low-density amorphous SiO$_{2}$, one Ar atom by transition-state theory on rev-vdW-DF2 on r2SCAN+rVV10 geometries (remark: not checked against measurements; the glass is a bond-switching model; uncertain by an order of magnitude or more; a real film may be far more permeable; in some cells the top is approximate, as no saddle converged) -> log10 of the permeability in mol/(m s Pa) (dilute gas, 25 °C, median over 5 cells) -15.8, log10 of the permeability in mol/(m s Pa) (dilute gas, 200 °C, median over 5 cells) -15.0, log10 of the permeability in mol/(m s Pa) (dilute gas, 400 °C, median over 5 cells) -14.6, log10 of the permeability in mol/(m s Pa) (dilute gas, 900 °C, median over 5 cells) -14.1